compound	case	theory	remark	initial-state energy EIS referenced to the isolated neutral passivated dangling bond and H2O(g) [eV]	final-state energy relative to the isolated neutral passivated site and gas-phase H2O [eV]
gallium dangling bond back-bonded to three nitrogen atoms near the interface of SiO2 on polar Al0.25Ga0.75N faces	0.6 Å into the Al0.25Ga0.75N from interface 1, the metal face, (0001), of Al0.25Ga0.75N against SiO2, total charge 0, reaction: among the atoms of Ga-H + H2O, a step that breaks Ga-H, Ga-O and O-H and forms Al-O, Ga-O and H-H	r2SCAN+rVV10	one path at one site in one model; may include a change elsewhere in the stack; not checked against measurements	-1.76	-0.83